Calculated properties

- one Re atom on free-standing pristine monolayer 1T-SnS2: rev-vdW-DF2 on r²SCAN+rVV10 geometries (remark: not checked against measurements; a lower state that displaces an atom of the sheet isn't counted) barrier to pass through the sheet from its deepest site 2.12 eV
- Nb adatom on free-standing 1H-MoTe<sub>2</sub> monolayer with a Mo monovacancy: HSE06+rVV10 on r²SCAN+rVV10 geometries (remark: not checked against measurements; leaving the opening costs more) barrier to pass through the sheet from its deepest site 7.25 eV